{"compound": "amorphous In-Ga-Zn-O (In:Ga:Zn = 4:1:1)", "system": "In atom (bonded to 4 O and 1 H; to 5 O without the defect; 2.12 Å from the defect) at an O vacancy holding one H (charge +1; as H on metal; the missing O was bonded to 3 In; nearest metals In at 2.1 Å, In at 2.2 Å, In at 2.2 Å, In at 3.0 Å and In at 3.5 Å)", "method": "HSE06 on r2SCAN geometries", "remark": "such values missed their lab check, which had only other elements; a learned potential made the glass", "¹¹⁵In nuclear quadrupole coupling constant (C_Q) [MHz]": 418}
{"compound": "substrate-free cubic CeO2 film (Fm-3m fluorite phase, (111) orientation, 5 cation layers)", "system": "with 1 × (2 N in place of 3 O) per side per cell, in-plane cell area 51 Å²", "method": "r2SCAN+rVV10", "remark": "not checked against measurements", "surface energy (mean of both faces, relative to the crystal and free NH3 and H2O at 0 K) [J/m²]": 2.87, "energy relative to the bulk cubic (fluorite, Fm-3m) phase and free NH3 and H2O at 0 K [meV per cation]": 913.3, "total energy change from the clean film per replacement of 3 O by 2 N, with NH3 uptake and H2O release (exothermic if negative) [eV]": 5.774, "absolute vacuum-level difference between the two surfaces [eV]": 0.00, "change in ionization potential relative to the bare film (from the bulk VBM, averaged over both surfaces) [eV]": -0.95}